Task: estimate the r²SCAN with the RPA's correction result for a neutral v_Cu center in cubic CuAl (space group No. 221).
Answer: energy of a vacancy of Cu with the RPA's correction 0.00 eV